DFT results

[LDA] Co2AlGe2 in P-3m1, #164, N_i^0, supercell size: 30 atoms (remark: doubtful: the average over energy may be far from the value at the Fermi level itself, and can even change the other way): electronic density of states near the Fermi level (within about 0.4 eV) = 0.375 states/eV per atom
[r²SCAN+SOC] CsCl-type TiRu: electronic density of states near the Fermi level (within about 0.4 eV) = 0.249 states/eV per atom
[WC] Sc4As3Se in Pm-3m, #221: electronic density of states near the Fermi level (within about 0.4 eV) = 0.272 states/eV per atom
[r²SCAN+SOC] Y4Ir4Ga in C2/m, #12, Ga_Ir^0 (9-fold site), supercell size: 27 atoms: electronic density of states near the Fermi level (within about 0.4 eV) = 0.607 states/eV per atom
[r2SCAN] WPt6Au in P4/mmm, #123, V_Pt^0 (next to 4 Au and 8 Pt), supercell size: 32 atoms: electronic density of states near the Fermi level (within about 0.4 eV) = 0.681 states/eV per atom
[r2SCAN] TiTa5Al2C4 in P3m1, #156, Si_Al (next to 6 Al and 6 Ta), substituted fraction x = 1/8: electronic density of states near the Fermi level (within about 0.4 eV) = 0.269 states/eV per atom
[r2SCAN] Sr2ZrAlO6 in I4/mmm, S substituting for O, 1 in 18: electronic density of states near the Fermi level (within about 0.4 eV) = 0.477 states/eV per atom
[HISS] Ca3N in P63/mcm, #193, O_N, substituted fraction x = 1/6: electronic density of states near the Fermi level (within about 0.4 eV) = 0.398 states/eV per atom
[HSE06] TiCrIr6 in P-6m2, #187, Fe_Ir (site 2 of 2), substituted fraction x = 1/18: electronic density of states near the Fermi level (within about 0.4 eV) = 0.537 states/eV per atom, spin polarization near the Fermi level = 15.04 %, net spin magnetic moment per cell = 8.847 Bohr magnetons, maximum local spin moment = 3.562 Bohr magnetons
[r2SCAN] AuSn5Sb4 in I4/mmm, neutral Sb vacancy (site 1 of 2), 30-atom cell: electronic density of states near the Fermi level (within about 0.4 eV) = 0.474 states/eV per atom
[PBEsol] Pt7Cu5 in P4mm, #99, Ag_Cu (site 3 of 5), doped with 10% silver: electronic density of states near the Fermi level (within about 0.4 eV) = 1.020 states/eV per atom
[TM] ScMn4Al8 in I4/mmm, #139, V_Mn^0, supercell size: 26 atoms: electronic density of states near the Fermi level (within about 0.4 eV) = 0.672 states/eV per atom